Task: estimate the HSE result for YSn (space group Cmcm, no. 63).
Answer: average volume per atom 27.4 Å^3/atom

Q: What does r²SCAN give for LaCl2I (space group P21/m, no. 11)?
A: The average volume per atom is 30.4 Å^3/atom.

Task: estimate the HSE result for MgZnPN3 (space group Cm, no. 8) (superlattice period 1 + 1).
Answer: average volume per atom 10.6 Å^3/atom

Q: What does GGA-PBEsol give for ordered ScHf0.5Ti0.5RuCo (space group P4mm, no. 99) (superlattice period 1 + 1)?
A: The average volume per atom is 14.9 Å^3/atom.